Calculated properties

crystal  space group  case  method  strain along the (0001) plane normal [%]
AlGaN₂  No. 160  biaxially strained by +0.8% in the (0001) plane  DFT (PBEsol)  -0.328
wurtzite GeSi  No. 186  biaxially strained by +1.2% in the (0001) plane  r2SCAN meta-GGA  -0.298
rhombohedral BaTiO3  R3m  +1.5% biaxial strain in the (0001) plane  r2SCAN meta-GGA  -0.371
GeMgN₂  No. 156  biaxially strained by +1.6% in the (0001) plane  DFT (PBEsol)  -0.785